Within r²SCAN+rVV10 on r²SCAN geometries, the recoil ejection of SiCl from the surface of p(2×2)-reconstructed Si(100) slab (initially adsorbate-free, tilted dimers) with Cl added at a surface density of 5.1 nm⁻² (kick along the outward normal to the group SiCl as a whole, which has 3 Si-Si bonds to the surface and whose Si lies 1.94 Å below the highest atom, 1.18 nm² cell at 0 K) (remark: the same calculation in r2SCAN missed its lab check on differences between elements' cohesive energies) is found to have a frozen-geometry removal energy E_rem of neutral SiCl of 6.39 eV.
The etch step (*N)3Si(NH2) + HF(g) + HF(g) → (*N)3SiF + HF(g) + NH3(g) (HF replacing NH2, with a second HF as the proton's relay) on β-Si3N4(10-10) with NH2 and NH coverages of 4.5 and 4.5 nm⁻² (1.32 nm² cell) was studied in r²SCAN+rVV10, where its new Si-F bond length in the product equals 1.62 Å.